| crystal | symmetry | system | functional | remark | result | lab value |
|---|---|---|---|---|---|---|
| TaCo2 | Fd-3m | - | LDA (VWN) | - | net magnetization 0.00 μB/atom | - |
| PdCo2 | P-3m1 | - | PBE | - | lowest q = 0 optical phonon frequency ν_opt (minus sign if imaginary) 91.64 cm^-1 | - |
| Na3SI | Pm-3m, No. 221 | initial space group R32 | PET-OMat-S (machine-learned potential) | - | V/N 30.2 A^3/atom | - |
| calcite-type gallium borate | - | - | PBE | - | effective mass of electrons 0.54 m₀ | - |
| Mg6SSe5 | Cm, No. 8 | - | PET-OMAD-S (machine-learned potential) | without LO-TO splitting | highest phonon wavenumber at q = 0 (without LO–TO splitting) 336 cm^-1 | - |
| rocksalt cesium chloride | Fm-3m, No. 225 | - | revPBE+D3 | - | theoretical minimum vertical band gap 5.013 eV | CsCl (Pm-3m): band gap = 8.3 eV |
| AlIn3PAs3 | Pm, No. 6 | at 1.5 gigapascals | MACE-MPA-0 (machine-learned potential) | - | V/N 26.5 A^3/atom | - |
| BiSbSe2Te | R3m, No. 160 | +2% uniaxial deformation along [1-100], cell otherwise fixed | PET-OMAD-S+D3(BJ) (machine-learned potential) | - | E_strained − E_unstrained 2.822 meV/atom; uniaxial tensile stress (negative in compression) 1.494 GPa | - |